Formula	Symmetry	System	Functional	Remark	Shift of the defect formation energy on -1.5% hydrostatic volume change, q = -1, Fermi level pinned at the valence band maximum [meV]	Shift of the defect formation energy on +1.5% hydrostatic volume change, q = -1, Fermi level pinned at the valence band maximum [meV]	E$_{form}$(ε$_{biax}$ = -2%) − E$_{form}$(ε$_{biax}$ = 0), (001) plane, q = -1, E$_{F}$ = E$_{V}$ [meV]	E$_{form}$(ε$_{biax}$ = +2%) − E$_{form}$(ε$_{biax}$ = 0), (001) plane, q = -1, E$_{F}$ = E$_{V}$ [meV]	Change in defect formation energy at -1% strain under uniaxial stress along [100] for charge state -1, most favorable orientation, Fermi level at the VBM [meV]	Change in defect formation energy at +1% strain under uniaxial stress along [100] for charge state -1, most favorable orientation, Fermi level at the VBM [meV]
α-Al$_{2}$O$_{3}$	R-3c, #167	substitutional carbon on the oxygen site complexed with substitutional magnesium on the aluminum site ($\mathrm{C_{O}}$–$\mathrm{Mg_{Al}}$), lowest formation energy configuration for each q	HSE06	the supercell may bias an open shell's anisotropy; not checked against measurements	244	-242	390	-638	41	-141